When SrCaGe (001) covered by Ti (10-10), lattice match 3 is calculated with r2SCAN+rVV10 (remark: this method failed a lab check: work of separation), the work of separation (WoS) is 1.82 J/m2.
When GaAs (110) covered by La₂Zr₂O₇ (110) is calculated with r2SCAN+rVV10, the work of separation (WoS) is 0.822 J/m2, the smallest cross-interface atomic separation is 1.90 Å and the interface dipole barrier is -1.84 eV.
We ran r2SCAN+rVV10 on Si (100) covered by SrTiN₂ (001) and found that its smallest cross-interface atomic separation is 1.75 Å and its interface dipole barrier is -3.55 eV.
We ran r2SCAN+rVV10 on CaUO₄ (01-12) covered by CaS (100) and found that its work of separation (WoS) is 0.603 J/m2, its smallest cross-interface atomic separation is 2.36 Å and its interface dipole barrier is -0.115 eV.